DFT results

crystal & space group & case & theory & remark & result \\
\hline
Dy2O3 & Ia-3 & Au substituting for Dy, Wyckoff position 24d, coordinated by 6 O at an average distance of 2.28 Å & HSE06 & spin-orbit coupling matters here, and is left out; less sure for a partly filled d or f shell; the host's gap may be too narrow & trap level E_t − E_v (0/2-) 2.79 eV; trap depth E_c − E_t (0/2-) 2.68 eV \\
N substituting for O near the a-HfO2/a-SiO2 interface & - & interface 1, depth 0.7 Å into a-HfO2, CN(Hf) = 1, CN(Si) = 1 & HSE06 & one site in one model; not converged with the cell's size; this method missed its lab check & disproportionation energy U_eff for 2 D^q → D^(q+1) + D^(q−1), q = +2 1.38 eV; disproportionation energy U_eff for 2 D^q → D^(q+1) + D^(q−1), q = +1 0.72 eV \\
periclase (MgO) & - & vacancy-F pair (V_Mg–F_O), charge +1, spin 1, about Cs symmetry, nucleus: O with 6 Mg at 2.06 to 2.14 Å, 2.94 Å from the atom with the most spin, mean of 3 alike & r2SCAN on HSE06 geometries & HSE06, which gave the structure, may spread the hole too far; in a test radical the isotropic part was over 25% off the all-electron value & ¹⁷O hyperfine coupling (A_xx + A_yy + A_zz)/3 -1.95 MHz; uniaxial hyperfine constant b of the oxygen-17 nucleus (A∥ = a + 2b) -3.09 MHz \\
a-InGaO (In:Ga = 1:1) & - & O atom (bonded to 2 In and 1 Ga; 3.34 Å from the defect) (the higher in coupling of 2 such) at an O vacancy with one H 3.4 Å away (charge -1; as H on metal; the missing O was bonded to 3 In and 1 Ga; the metals nearest to the vacant site are In at 1.5 Å, In at 2.0 Å, Ga at 2.2 Å, In at 3.3 Å and Ga at 3.6 Å) & r2SCAN & such values missed their lab check; a learned potential made the glass; metals trap two of the electrons, and in HSE06 such forms are almost never as stable as charge +1 & ¹⁷O quadrupole coupling constant (C_Q) 5.32 MHz; EFG tensor asymmetry 0.23 \\
OH-terminated α-cristobalite SiO2(101) with 4.9 single Si-OH groups per nm² & - & band of the Si-O stretch of OH bonded to Si (mixed with the bend of OH bonded to Si; motion of the slab's own bonds; the lower in wavenumber of 2 such; one mode per cell) at the reacting site before the step O-HfCl3* + Me2NNH2 → O-HfCl2(NHNMe2)* + HCl (earlier: HfCl4 binds at O-H and loses Cl as HCl), computational cell 1.6 nm² in area & PBEsol & - & ⟨d⟩ of the stretching bonds 1.640 Å \\
B–N bond cleavage in B(NH2)2–NHB(NH2)2 (cluster model of BN) by aqueous HF & - & 3 additional explicit water molecules, 1 M etchant, associative mechanism & PBE0-D3(BJ)/SMD//B3LYP-D4 & this method missed its lab check; in ωB97M-V/SMD it lies below a neighboring minimum, so is no barrier from that side & G_rel of the 2nd TS (H transfer, 25 °C, reference: reactants at infinite separation) 17.5 kJ mol⁻¹; ΔG(separated reactants → H-transfer TS3) at 25 °C 15.1 kJ mol⁻¹ \\
In-Ga-Zn oxide (amorphous, 5:1:3 metal atomic ratio) & - & O atom (bonded to 4 In at 2.10 to 2.42 Å), quenched, defect-free, sample ID 5 & r2SCAN with semicore states & such values missed their lab check; a learned potential made the glass & ¹⁷O quadrupole coupling constant (C_Q) 0.92 MHz \\
In-Ga-Zn oxide (amorphous, 1:3:2 metal atomic ratio) & - & O atom (of a hydroxyl; neighbours Zn at 2.04 Å (which has 4 O), Ga at 2.13 Å (6 O), In at 2.47 Å (5 O); H at 0.971 Å; 0.97 Å from the defect) at interstitial H (charge -1; as a hydroxyl; nearest metals Zn at 2.4 Å, Ga at 2.4 Å, In at 2.7 Å, Zn at 2.8 Å and Zn at 2.8 Å) & LAK ΔSCF on r2SCAN geometries & a learned potential made the glass; metals trap two of the electrons, and in HSE06 such forms are almost never as stable as charge +1; without the cell's charged background, about 0.2 eV higher per unit of positive charge & O 1s binding energy relative to the average for oxygen in the defect-free film 1.26 eV \\
the reaction Ir(MeCp)(cod)* → Ir(cod)* + (MeCp)* on Ir(100) & - & cod: 1,5-cyclooctadiene & harmonic transition-state theory on optB88-vdW//rev-vdW-DF2 & the same calculation in rev-vdW-DF2 missed its lab check on barriers; the path may rise further; only an estimate, as no saddle converged & log10 k_f(200 °C) in s⁻¹ 11.0; log10 k_f(300 °C) in s⁻¹ 11.3; log10 k_f(400 °C) in s⁻¹ 11.5; 300 °C reverse rate constant per site at unit coverages, log10(k/s⁻¹) -23.6; log10 of the reaction probability per incident gas molecule at 300 °C 0.0 \\
a Ge dangling bond (backed by two Ge and one O) with added Cl near the interface of Al2O3 on Ge(001) & - & 0.2 Å into the Ge from interface 2, the lower (001) face of Ge against Al2O3 & HSE06 & one site in one model & total spin magnetization in charge state -2 0.00 μ_B; d(Cl–Ge), shortest bond of the Cl atom, q = -2 2.418 Å; q_IAO(Cl), charge state -2 -0.29 e \\
(0001) surface of AlN with three fluorine atoms for every four outermost aluminum atoms & - & surface Al atom (bonded to 3 N, and to Cl of the adsorbate; 1.8 Å below the adsorbate-free surface's top heavy atom; one of 2 alike) beside intact adsorbed BCl3, adsorbed at an areal density of 1.00/nm² & r2SCAN on r2SCAN+rVV10 geometries & the slab has an unscreened polarization field; a bond of the surface opens & ground-state QTAIM charge of Al 2.39 e; Bader charge on Al in the core-hole state, including the charge of the hole 2.63 e; CLS_max − CLS_min for Al 2p3/2 over like atoms (initial state) 0.08 eV \\
macedonite (PbTiO3) & - & Pt substituting for Pb, Δμ_i = 0 for all elements, relative to the elemental phases & rev-vdW-DF2 with HSE06 band edges & not checked against measurements & midgap formation energy 2.94 eV; favored charge state for the Fermi level at the gap center 0.00 e \\